Calculated properties

When Sc2HfWO (P4/mmm) is calculated with AM05, the density of states within about 0.2 eV of the Fermi energy is 0.575 states/eV per atom.